| Compound | Space group | Method | 4p-projected electron count per As site in the occupied bands | Occupied As 4p band centre relative to the VBM [eV] | 1s-projected electron count per H site in the occupied bands | Occupied H 1s band centre relative to the VBM [eV] |
|---|---|---|---|---|---|---|
| ScBaAsH<sub>2</sub> | Cmcm | r2SCAN meta-GGA | 4.4 | -2.13 | 1.5 | -3.66 |